{"compound": "HfZr3N4", "space_group": "No. 166", "system": "dilute Li solute", "method": "r²SCAN", "Li solution energy E_sol [eV]": -2.15, "solution energy of Li at the solubility limit [eV]": -0.61, "relaxation volume of the Li solute [Å3]": -2.6}